Calculations on F on O's site in amorphous InGaZnO4 (at an O site originally bonded to Ga at 1.89 Å, Ga at 1.89 Å, In at 2.20 Å, Fermi level at the conduction band minimum, against ½F2 and ½O2) with DD-PBE0 (remark: a learned potential made the glass; not checked against measurements; one site in one model) yield an energy required to form the defect in charge state +1 of -0.43 eV and an energy required to form the defect in charge state -1 of 0.13 eV. Calculations on atomic N adsorbate/Ti5Si3(0001) (mixed Si/Ti termination) with optB88-vdW//rev-vdW-DF2 (remark: the same calculation in rev-vdW-DF2 missed its lab check; the program warned about an electronic state) yield a formation energy with NH3(g) and H2(g) as reference states of -1.97 eV.